Q: What does GGA-PBEsol give for YBiO4 (No. 15) (remark: doubtful)?
A: The ⟨ε∞⟩ is 6.345, the direction-averaged lattice contribution to the thermal conductivity at 300 K is 4.167 W/(m K), the mean κ_lat of the monoisotopic crystal at T = 300 K is 4.168 W/(m K) and the static refractive index n(0) averaged over directions is 2.519.

Task: estimate the AK13 result for Na8SF6 (No. 148).
Answer: ⟨ε∞⟩ 1.788, static refractive index n(0) averaged over directions 1.337 and optical anisotropy Δn (ne − no) 0.001

Q: What does GGA-PBEsol give for TlSbBr6 (C2/m) (remark: doubtful)?
A: The ⟨ε∞⟩ is 5.193 and the static refractive index n(0) averaged over directions is 2.279.

Task: estimate the AK13 result for CsRbK4Te2H2 (I4/mmm) (-3% uniaxial strain along [110]).
Answer: ⟨ε∞⟩ 3.049 and static refractive index n(0) averaged over directions 1.746

Task: estimate the r²SCAN result for Fr2CsScF6 (I4/m).
Answer: ⟨ε∞⟩ 2.330, static refractive index n(0) averaged over directions 1.526 and optical anisotropy Δn (ne − no) 0.005

Q: What does BLYP give for Rb5H4Cl (No. 71)?
A: The ⟨ε∞⟩ is 2.596 and the static refractive index n(0) averaged over directions is 1.611.

Task: estimate the r²SCAN result for BaCaIn2Al2Te8 (No. 89) ((001) in-plane biaxial strain of -3%) (remark: doubtful).
Answer: ⟨ε∞⟩ 7.733 and static refractive index n(0) averaged over directions 2.781

Q: What does GGA-PBEsol give for AgGaSe2O8 (No. 12) ((001) in-plane biaxial strain of -1%) (remark: doubtful)?
A: The ⟨ε∞⟩ is 3.791 and the static refractive index n(0) averaged over directions is 1.947.

Task: estimate the r2SCAN+D3(BJ)-ATM result for In2GaAl3P6 (No. 157).
Answer: ⟨ε∞⟩ 8.251 and static refractive index n(0) averaged over directions 2.873

Task: estimate the GGA-PBEsol result for BeHgZn3S5 (No. 160) (remark: doubtful).
Answer: ⟨ε∞⟩ 6.663 and static refractive index n(0) averaged over directions 2.581

Q: What does GGA-PBEsol give for CsLaZnTe3 (No. 63)?
A: The ⟨ε∞⟩ is 6.586 and the static refractive index n(0) averaged over directions is 2.566.

Task: estimate the r²SCAN result for Sr3Lu4O9 (R3).
Answer: ⟨ε∞⟩ 3.730, static refractive index n(0) averaged over directions 1.931 and optical anisotropy Δn (ne − no) 0.029

Q: What does r2SCAN+D3(BJ) give for BeZn3S4 (I-42m)?
A: The ⟨ε∞⟩ is 5.327, the static refractive index n(0) averaged over directions is 2.308 and the optical anisotropy Δn (ne − no) is -0.007.

Task: estimate the r²SCAN result for Sr2Cd2In6O12Te (No. 42) (remark: doubtful).
Answer: ⟨ε∞⟩ 3.695 and static refractive index n(0) averaged over directions 1.922

Task: estimate the GGA-PBEsol result for Lu2InF7 (No. 65).
Answer: ⟨ε∞⟩ 2.715 and static refractive index n(0) averaged over directions 1.648

Q: What does GGA-PBEsol give for Mg2CdO3 (P-3m1)?
A: The ⟨ε∞⟩ is 4.218, the static refractive index n(0) averaged over directions is 2.054 and the optical anisotropy Δn (ne − no) is 0.020.